DFT results

compound & system & theory & remark & ε(0/-1) − E_VBM, In0.5Ga0.5As [eV] \\
\hline
a Ga vacancy near the interface of pseudomorphic In0.5Ga0.5As on InP(001) & 5.2 Å into the In0.5Ga0.5As from interface 1, at a site bonded to 4 As & TASK & one site in one model; a metastable level in HSE06; the defect moves or rebonds away from this site; a broken-symmetry spin state; the same calculation in HSE06 missed its lab check & 0.17 \\
As vacancy near the Al2O3/In0.5Ga0.5As(001) interface with As termination & 1.1 Å into the In0.5Ga0.5As from interface 1, the upper As-terminated (001) face of In0.5Ga0.5As against Al2O3, at a site bonded to 1 Al + 1 Ga + 1 In & r2SCAN & one site in one model; one charge is only metastable; a charge may be bound only by the small cell; the same calculation in HSE06 missed its lab check & 0.76 \\